Computed values

Q: What does DFT (PBE) give for Al2YLaO6 (I-42m, tetragonal) (uniaxial [100] strain of +1.6%)?
A: The strain energy per atom is 2.190 meV/atom and the tension-positive uniaxial stress is 4.259 GPa.

Task: estimate the PET-MAD-S 1.6 (machine-learned potential) result for Co2MoVSi2 (Pmn2_1, orthorhombic) (+1.5% biaxial strain in (001), no Poisson relaxation).
Answer: strain energy per atom 8.394 meV/atom and mean in-plane stress (negative in compression) 7.212 GPa

Task: estimate the optB88-vdW result for BaPbSn2O6 (Amm2) (+3% biaxial strain in the (001) plane, other dimensions held).
Answer: strain energy per atom 23.14 meV/atom and mean in-plane stress (negative in compression) 7.755 GPa

Task: estimate the PET-OMat-S (machine-learned potential) result for ZnMg5O6 (Cmmm, orthorhombic) (+1% biaxial strain in (001), no Poisson relaxation).
Answer: strain energy per atom 2.092 meV/atom and mean in-plane stress (negative in compression) 3.340 GPa